Calculated properties

compound	symmetry	case	method	remark	isotropic hyperfine coupling to arsenic-75 [MHz]	⁷⁵As anisotropic HFCC (A∥ − A$_{iso}$)/2 [MHz]
zinc-blende GaAs	F-43m	As–Sn complex ($\mathrm{As_{Ga}}$–$\mathrm{Sn_{Ga}}$), charge 0, spin 1/2, about Cs symmetry, nucleus: As with 3 Ga at 2.44 to 2.45 Å and 1 As at 2.51 Å, 2.51 Å from the atom with the most spin	r2SCAN on HSE06 geometries	the isotropic part lacks core polarization; in a test radical the isotropic part was over 25% off the all-electron value	96.3	31.5